Calculated properties

Crystal & Space group & Theory & States at the Fermi level per eV per atom of its element (Y 4d) & States at the Fermi level per eV per atom of its element (Fe 3d) & States at the Fermi level per eV per atom of its element (B 2p) \\
\hline
Y3Fe7B2 & P6_3/mmc, No. 194 & r2SCAN meta-GGA & 0.29 & 0.45 & 0.23 \\